First-principles data

AgIn2Sn in P-3m1 was studied in r2SCAN, where its mean Bader effective charge Q_B of Ag equals -0.42 e, its mean Bader effective charge Q_B of In equals 0.28 e and its mean Bader effective charge Q_B of Sn equals -0.13 e.
Within r2SCAN+rVV10, BaCuBi in P-6m2 is found to have an unscreened plasma frequency of 0.65 eV, a √⟨v_F²⟩ of 2.49 ×10⁵ m/s, a bulk resistivity × electron mean free path of 409 ×10⁻¹⁶ Ω m², a lowest plasma frequency ω_p of 0.38 eV, a largest intraband plasma frequency of 0.75 eV and a best-axis ρλ of 353 ×10⁻¹⁶ Ω m².
Within r2SCAN+rVV10, Ba2InCrTe5 in Cmc2_1 is found to have a max. atomic-sphere spin moment m_s of 3.32 μB and an E(best non-AM order) − E(best AM order) of -1.8 meV per magnetic atom.
Within r2SCAN+rVV10, KNa2TlI4 in P2/m is found to have a hull distance of 14 meV atom⁻¹, an E_coh of 2.75 eV per atom, a mass density of 4.41 g cm⁻³ and a formation energy per atom including spin-orbit coupling of -1.295 eV per atom.
Within r2SCAN, SrPd9Ga3 in C2/m is found to have a ρλ product along the least favorable axis of 18.4 ×10⁻¹⁶ Ω m².
Within r2SCAN, Ca2IrSn8 in P4/mmm is found to have a Re ε_r at 633 nm wavelength of -16 and an ε″(633 nm) of 28.
Within r2SCAN, CaMn2As2 in I4/mmm is found to have an ab-plane hole mass of 2.1 m₀ and a hole effective mass along the c axis of 0.37 m₀.
YbZn3O4 in Cmmm was studied in r2SCAN, where its volume per atom equals 11.0 Å³ per atom.
Within r2SCAN, MgHf2 in I4/mmm is found to have a Hf 5d electron count per atom (filled states) of 3.2 and a DOS-weighted average of E − E_F over occupied Hf 5d states of -1.70 eV.
NbSn3 in Imm2 was studied in r2SCAN, where its Im ε_inter at ħω = 3 eV equals 27 and its Im ε_inter at ħω = 5 eV equals 8.7.
Ti2IrN in R-3m was studied in r2SCAN, where its Ti 3d electron count per atom (filled states) equals 2.7, its DOS-weighted average of E − E_F over occupied Ti 3d states equals -2.99 eV, its Ir 5d electron count per atom (filled states) equals 7.9, its DOS-weighted average of E − E_F over occupied Ir 5d states equals -3.33 eV, its N 2p electron count per atom (filled states) equals 4.1 and its DOS-weighted average of E − E_F over occupied N 2p states equals -5.67 eV.
UHg2 in P6/mmm was studied in r2SCAN, where its optical absorption per unit volume of a small spherical particle in water between 400 and 700 nm equals 13 μm²/μm³ and its optical absorption per unit volume of a small spherical particle in water between 700 and 1350 nm equals 3.5 μm²/μm³.